An O atom (bonded to 2 Ga and 1 Zn; 2.68 Å from the defect) at an O vacancy holding two H (charge 0; as two H on metals; the missing O was bonded to 2 In, 1 Ga and 1 Zn; nearest metals In at 2.1 Å, Zn at 2.2 Å, Ga at 2.3 Å, In at 2.6 Å and Zn at 3.0 Å) in amorphous InGaZnO4 was studied in HSE06 on r2SCAN geometries (remark: such values missed their lab check; a learned potential made the glass), where its quadrupole coupling C_Q of ¹⁷O equals 5.81 MHz.